Calculated properties

Ag₄Al₃ (Immm, no. 71), under biaxial strain of +2% in the (001) plane, other dimensions fixed by r²SCAN+SOC → DOS within ~0.2 eV of E_F 0.262 states/eV per atom
TaTiPd2Cu2Al2 (P-4m2) by MS-PBEl → DOS within ~0.2 eV of E_F 0.267 states/eV per atom